Simulation summary

Q: What does TASK give for an As dangling bond (backed by one Al, one Ga and one In) with added S near the interface of Al2O3 on As-terminated In0.5Ga0.5As(001) (0.8 Å into the In0.5Ga0.5As from interface 2, the lower As-terminated (001) face of In0.5Ga0.5As against Al2O3) (remark: one site in one model; a lower structure may be missing; the passivant also bonds to other atoms; a nearby site is lower; a lower state of another sort isn't counted; the same calculation in HSE06 missed its lab check)?
A: The defect transition level (0/-1) above EV of In0.5Ga0.5As is 0.36 eV.